Ag2O3S (P21/c, no. 14), point defect Bi(S), 1 in 8
functional: SCAN+rVV10
total spin magnetic moment of the cell: 1 μ_B
highest spin moment of any atom: 0.151 μ_B

GeLu2O7Si (Cm, no. 8), neutral point defect V(Lu), 33-atom cell
functional: BEEF-vdW
total spin magnetic moment of the cell: 3 μ_B
highest spin moment of any atom: 0.495 μ_B

AsKSe2 (Cc, no. 9), point defect Cl(Se) (site 2 of 4), 1 in 16
functional: B1WC
total spin magnetic moment of the cell: 1 μ_B
highest spin moment of any atom: 0.227 μ_B

CdI2-type S2Si, point defect Nb(Si), 1 in 9
functional: r2SCAN+D3(BJ)
total spin magnetic moment of the cell: 1 μ_B
highest spin moment of any atom: 0.513 μ_B

BaI2 (P31m, no. 157), point defect Se(I) (4-fold site), 1 in 18
functional: r²SCAN
total spin magnetic moment of the cell: 0.995 μ_B
highest spin moment of any atom: 0.424 μ_B

PtS5Se3Sn3 (Pm, no. 6), point defect P(S) (site 1 of 5), 1 in 10
functional: GGA-PBEsol
remark: doubtful
total spin magnetic moment of the cell: 0.257 μ_B
highest spin moment of any atom: 0.105 μ_B

Al2CaO4 (P21/m, no. 11), point defect Bi(Ca), 1 in 4
functional: vdW-DF2
total spin magnetic moment of the cell: 1 μ_B
highest spin moment of any atom: 0.516 μ_B

MgSSeZn (Cm, no. 8), point defect Li(Zn) (site 1 of 3), 1 in 9
functional: HSE
remark: doubtful
total spin magnetic moment of the cell: 0.254 μ_B
highest spin moment of any atom: 0.038 μ_B

BiSbSnTe4, neutral point defect Sn(Sb) in a sheet, 28-atom cell
functional: BLYP
remark: doubtful
total spin magnetic moment of the cell: 0.000 μ_B
highest spin moment of any atom: 0.000 μ_B

Sr3CoRuO6 (R-3c), Fe substituting for Ru, 1 in 4
functional: r²SCAN
total spin magnetic moment of the cell: 20 μ_B
highest spin moment of any atom: 2.683 μ_B

ordered Ga0.25Al0.75As (P3m1, no. 156), neutral point defect V(Al) (site 5 of 6), 64-atom cell
functional: r²SCAN
remark: doubtful: the moment doesn't fit the electron count, so bands are partly filled on this k-mesh
total spin magnetic moment of the cell: 1.193 μ_B
highest spin moment of any atom: 0.313 μ_B

2H-CuAlO2 (P63/mmc), Fe substituting for Cu, 1 in 8
functional: r2SCAN+rVV10
total spin magnetic moment of the cell: 3 μ_B
highest spin moment of any atom: 2.789 μ_B